Simulation summary

compound	case	theory	largest ∠H–Ge–N [°]
gaseous GeH3(NEtMe)	name: (ethylmethylamino)germane	ωB97X-D3(BJ)	112